First-principles data

Formula; Method; Spin-Hall conductivity (SHC) at the r²SCAN level [ħ/e S/cm]; r²SCAN intrinsic SHC for a spin current polarized along its flow direction [ħ/e S/cm]
C49 HfGe₂; r²SCAN, intrinsic part, bands filled at 300 K; -618; 135